indium gallium oxide (amorphous, 1 In per 5 Ga), Ga atom (bonded to 4 O; to 5 O without the defect; 3.81 Å from the defect) at an O vacancy holding one H (charge +1; as H on metal; the missing O was bonded to 3 Ga; nearest metals Ga at 2.0 Å, Ga at 2.1 Å, Ga at 2.2 Å, In at 3.5 Å and In at 3.7 Å) by HSE06 on r²SCAN geometries (remark: such values missed their lab check; a learned potential made the glass) -> ⁷¹Ga quadrupole coupling constant (C_Q) 29.2 MHz
gallium zinc oxide (amorphous, 5 Ga per 1 Zn), Ga atom (bonded to 4 O; 2.80 Å from the defect) at interstitial H (charge +1; as a hydroxyl; nearest metals Ga at 2.4 Å, Ga at 2.4 Å, Ga at 2.8 Å, Zn at 2.9 Å and Ga at 3.0 Å) by LAK on r²SCAN geometries (remark: such values missed their lab check; a learned potential made the glass) -> ⁷¹Ga quadrupole coupling constant (C_Q) -17.8 MHz